Simulation summary

Task: estimate the r2SCAN+rVV10 with HSE06 band edges result for PbBrF(001) (P4/nmm) covered by SrMg2As2(10-11) (P-3m1).
Answer: valence-band offset (SrMg2As2 minus PbBrF) 3.21 eV and conduction-band offset (SrMg2As2 minus PbBrF) 1.80 eV

Q: What does r2SCAN with HSE06 band edges give for amorphous SiO2 covered by IrW (remark: a learned potential made the glass; doubtful)?
A: The Schottky barrier Φp is 4.88 eV.

Q: What does r²SCAN give for the Cu(O) alloy at 400 K?
A: The grain-boundary segregation free energy ΔG_seg is -0.897 eV, the most negative segregation energy is -1.21 eV and the solute relaxation volume is 11.5 Å3.

Task: estimate the r²SCAN result for amorphous HfO2 covered by Au (remark: a learned potential made the glass).
Answer: metal work function after separation from the dielectric 5.12 eV and work of separation W_sep without relaxation 0.464 J/m2

Task: estimate the r2SCAN+rVV10 result for Fm-3m KCl(100) on I41/amd CaCrO4(110).
Answer: separation work 0.279 J/m2, minimum interfacial distance 2.57 Å and dipole potential step across the interface -0.730 eV

Q: What does r2SCAN+rVV10 give for a CuAlO2(10-10) (P6_3/mmc)/BaHfN2(001) (P4/nmm) stack?
A: The separation work is 0.736 J/m2, the minimum interfacial distance is 1.77 Å and the dipole potential step across the interface is 1.16 eV.

Q: What does r2SCAN+rVV10 give for a PdCoO2(01-12) (R-3m)/FePt(101) (P4/mmm) stack?
A: The separation work is 2.44 J/m2, the minimum interfacial distance is 1.91 Å and the ΔΦ (PdCoO2 relative to FePt) is 0.304 eV.

Task: estimate the r2SCAN+rVV10 with HSE06 band edges result for the Mo(110)–ML TiS3 interface (remark: the sheet didn't stay whole; this method failed a lab check: a barrier's change between two contacts, against spectra).
Answer: Schottky barrier Φn -0.0743 eV and Schottky barrier Φp 1.19 eV

Q: What does r2SCAN+rVV10 with HSE06 band edges give for MgSe(100) (Fm-3m) covered by LiF(100) (Fm-3m), fit 2?
A: The valence-band offset (LiF minus MgSe) is -5.83 eV and the conduction-band offset (LiF minus MgSe) is 3.49 eV.

Task: estimate the HSE06 + spin-orbit coupling result for the junction between InxGa1−xAs (x = 0.375) and InxAl1−xAs (x = 0.375), pseudomorphic on InP(001).
Answer: conduction-band offset (In0.375Al0.625As minus In0.375Ga0.625As) 0.675 eV, valence-band offset (In0.375Ga0.625As minus In0.375Al0.625As) 0.335 eV, calculated band gap of In0.375Ga0.625As 0.602 eV and calculated band gap of In0.375Al0.625As 1.61 eV

Q: What does r2SCAN+rVV10 give for a CaBr2(010) (Pnnm)/CuInSe2(101) (I-42d) stack?
A: The separation work is 0.433 J/m2, the minimum interfacial distance is 2.77 Å and the dipole potential step across the interface is 0.172 eV.

Task: estimate the r2SCAN+rVV10 result for a Ga3PO7(11-20) (R3m)/K2SnCl6(100) (Fm-3m) stack.
Answer: separation work 0.749 J/m2, minimum interfacial distance 2.19 Å and dipole potential step across the interface 1.84 eV

Q: What does r2SCAN+rVV10 with HSE06 band edges give for GeF2(011) (P2_12_12_1) covered by InSb(110) (F-43m)?
A: The valence-band offset (InSb minus GeF2) is 2.90 eV and the conduction-band offset (InSb minus GeF2) is -2.15 eV.

Q: What does r2SCAN+rVV10 with HSE06 band edges give for TaON(11-1) (P2_1/c) covered by CdZnTe2(100) (P-4m2) [zincblende (110)]?
A: The valence-band offset (CdZnTe2 minus TaON) is 1.96 eV and the conduction-band offset (CdZnTe2 minus TaON) is 0.411 eV.

Task: estimate the r2SCAN+rVV10 with HSE06 band edges result for 1L-SnSe2/1L-MgAl2S4 (remark: this method failed a lab check: barrier for holes).
Answer: valence-band offset (MgAl2S4 minus SnSe2) 0.559 eV

Task: estimate the r2SCAN+rVV10 result for a Sr4P2O(001) (I4/mmm)/InSb(110) (F-43m) stack.
Answer: separation work 0.500 J/m2, minimum interfacial distance 2.73 Å and dipole potential step across the interface -1.38 eV